Calculated properties

Compound & Space group & Case & Method & Result & experimental value \\
\hline
Bi2GaAlO6 & Cm & - & r²SCAN+rVV10 & volumetric mass density 8.25 g/cm³; cohesive energy 4.90 eV atom⁻¹ & - \\
KV(SO4)2 & R-3 & - & r²SCAN+U & volumetric mass density 2.97 g/cm³; energy relative to the most stable decomposition products -40 meV/atom & - \\
lithium iron oxide Li3FeO4 & C2/m & - & r²SCAN+U & volumetric mass density 3.59 g/cm³; energy relative to the most stable decomposition products 55 meV/atom & - \\
Pb3TeO6 & C2/m & - & r²SCAN & volumetric mass density 8.96 g/cm³; energy relative to the most stable decomposition products 39 meV/atom; cohesive energy 4.00 eV atom⁻¹ & - \\
La3HfSb2As3 & P63/mcm & - & r²SCAN & volumetric mass density 7.40 g/cm³; energy relative to the most stable decomposition products 17 meV/atom; cohesive energy 4.94 eV atom⁻¹; density of states at the Fermi level 0.27 per eV per atom & - \\
CaS2O7 & P21 & - & r²SCAN & volumetric mass density 2.14 g/cm³; energy relative to the most stable decomposition products -3 meV/atom; cohesive energy 4.71 eV atom⁻¹ & - \\
PrB2O4Cl & P-1 & - & r²SCAN & volumetric mass density 4.11 g/cm³; energy relative to the most stable decomposition products -7 meV/atom & - \\
PdIn2I8 & C2/m & - & rev-vdW-DF2 & volumetric mass density 4.92 g/cm³; energy relative to the most stable decomposition products 39 meV/atom & - \\
FeVO3F & Cc & - & r²SCAN+U & volumetric mass density 4.62 g/cm³; energy relative to the most stable decomposition products 18 meV/atom & FeVO3F (rutile, P42/mnm): density 4.65 g/cm³ (X-ray density, X-ray cell) \\
hexagonal perovskite RbNiCl3 & - & - & r²SCAN+rVV10 & volumetric mass density 3.47 g/cm³; energy relative to the most stable decomposition products -34 meV/atom; cohesive energy 3.58 eV atom⁻¹ & - \\
Ag5(HF2)2F8 & C2/m & - & r²SCAN & volumetric mass density 5.23 g/cm³; energy relative to the most stable decomposition products 15 meV/atom; cohesive energy 2.94 eV atom⁻¹ & - \\
IrAsP & P21/c & - & r²SCAN & volumetric mass density 10.02 g/cm³; energy relative to the most stable decomposition products -26 meV/atom; cohesive energy 5.18 eV atom⁻¹ & - \\
cesium magnesium selenide Cs2Mg3Se4 & Ibam & NSP calculation & GGA-PBE & volumetric mass density 3.71 g/cm³; cohesive energy 3.13 eV atom⁻¹ & - \\
Ir-Be compound IrBe2 & Pnma & - & GGA-PBE & volumetric mass density 11.54 g/cm³; energy relative to the most stable decomposition products -74 meV/atom; cohesive energy 5.49 eV atom⁻¹; density of states at the Fermi level 0.30 per eV per atom & - \\
orthorhombic perovskite CaTiO3 & - & - & r²SCAN & volumetric mass density 4.05 g/cm³; energy relative to the most stable decomposition products -32 meV/atom; cohesive energy 6.51 eV atom⁻¹ & density 4.1 g/cm³ (orthorhombic phase II, 298 K) \\
rubidium potassium indium hydride Rb2KInH6 & Fm-3m & - & r²SCAN & volumetric mass density 3.04 g/cm³; energy relative to the most stable decomposition products 28 meV/atom; cohesive energy 2.05 eV atom⁻¹ & - \\